* BaSrMg4N4 (space group P-3m1): r²SCAN+rVV10 magnetization M 0.00 μB/atom
* IrPS (space group No. 198): r²SCAN+rVV10 magnetization M 0.00 μB/atom
* CsNiIr₂Te₆ (space group No. 162): r²SCAN+rVV10 magnetization M 0.00 μB/atom
* Nb₄W₅ (space group No. 229): DFT-r2SCAN magnetization M 0.00 μB/atom
* Sr₄Bi₂ScInO₁₂ (space group No. 2): r²SCAN+rVV10 magnetization M 0.00 μB/atom
* Mg₂CdBe₂Te₅ (space group No. 4): r²SCAN+rVV10 magnetization M 0.00 μB/atom
* CsCe₆O₁₂ (space group No. 164): DFT-r2SCAN (remark: the magnetic order is undecided) magnetization M 0.05 μB/atom
* K₂HfZr₃N₆ (space group No. 38): DFT-r2SCAN magnetization M 0.00 μB/atom
* W₇S₃₀ (space group No. 1): HSE06+D3 magnetization M 0.00 μB/atom
* BiCdO₂Cl (space group No. 99): r²SCAN+rVV10 magnetization M 0.00 μB/atom
* Mg₂SnGeN₄ (space group No. 7): DFT-HSE06 magnetization M 0.00 μB/atom
* In₄SbP₃ (space group No. 121): r²SCAN+rVV10 magnetization M 0.00 μB/atom
* Mg₅NiPt₂O₈ (space group No. 123): r²SCAN+U magnetization M 0.00 μB/atom
* TlScSiS₄ (space group No. 12): DFT-r2SCAN magnetization M 0.00 μB/atom
* KLi₂Zr₃Rh₂Pt₂Bi₃Te₂ (space group No. 115): r²SCAN+rVV10 magnetization M 0.00 μB/atom
* HgZn₁₅Ga₂Al₂S₁₆Cl₁₂ (space group No. 81): r²SCAN+rVV10 magnetization M 0.00 μB/atom
* La₂IrI₂ (space group No. 164): DFT-r2SCAN magnetization M 0.00 μB/atom
* Be₄Te₃Se (space group No. 121): r²SCAN+rVV10 magnetization M 0.00 μB/atom
* MgPdTeO₆ (space group No. 102): DFT-r2SCAN magnetization M 0.00 μB/atom
* Zr₃Os₂Hg₂ (space group No. 146): DFT-r2SCAN magnetization M 0.00 μB/atom
* TaSbO4 (space group P-1): DFT-r2SCAN magnetization M 0.00 μB/atom
* SbAsOSeS (space group No. 14): r²SCAN+D4 magnetization M 0.00 μB/atom
* Fe4B (space group P-421c): DFT-r2SCAN magnetization M 2.10 μB/atom; vs measured: Fe4B (amorphous): saturation moment per atom = 1.59 μB (per Fe atom, extrapolated to 0 K from 77 and 293 K, ballistic magnetisation)
* η-Zr₃V₃N: DFT-r2SCAN magnetization M 0.01 μB/atom